First-principles data

With harmonic transition-state theory on RPBE//rev-vdW-DF2, we obtain for the elementary step Rh(CH2CHCH2)(CO)2* + O* → Rh(CO)2* + CH2CHCH2O* on Rh(111) (remark: the saddle is only one stage's, and another may be higher; DFT didn't follow the whole path) a log10 of the forward rate constant in s⁻¹ (200 °C, per site at unit coverages) of -5.7, a log10 of the forward rate constant in s⁻¹ (300 °C, per site at unit coverages) of -2.4, a log10 of the forward rate constant in s⁻¹ (400 °C, per site at unit coverages) of -0.1 and a log10 of the backward rate constant in s⁻¹ (300 °C, per site at unit coverages) of 6.7. With r²SCAN+rVV10//rev-vdW-DF2, we obtain for the decomposition of surface-bound Ir(CH2CHCH2)3 to surface-bound Ir(CH2CHCH2)2(CH2CCH2) and hydrogen adatom on Ir(111) (remark: this method puts whole depositions too far uphill) a reaction energy (each species adsorbed separately) of -3.25 eV. Calculations on a full inhibitor layer of diethyl sulfide (bound by Et2S → C2H5S* + C2H5*) on W (110), bare (1.48 nm² supercell, coverage of 2.7 molecules/nm²) with r²SCAN+rVV10 yield a work function of 2.74 eV. With optB88-vdW//rev-vdW-DF2, we obtain for the reaction SiH2CH3* → SiHCH3* + H* on Si-terminated Mo3Si(110) (remark: the same calculation in rev-vdW-DF2 missed its lab check; the top lies below the separated reactants or products) an activation barrier from the adsorbed reactant of 0.10 eV.